Computed values

Formula, Case, Functional, Remark, "Core-level Ru 3d5/2 binding energy (from the Fermi level, calibrated to one measured line) [eV]", Core-level Ru 3d5/2 binding-energy shift (relative to the substrate's own line) [eV]
"Ru(0001)-p(2×2)-O (θ = 1/4, hcp sites)", "surface Ru atom (bonded to O and 9 Ru, and to 2 C of the adsorbate; 1.0 Å below the adsorbate-free surface's top heavy atom) beside intact adsorbed 3-hexyne, surface coverage 0.99 nm⁻²", RPBE ΔSCF on r2SCAN+rVV10 geometries, "its lab check passed, but had no case like this", 280.25, 0.26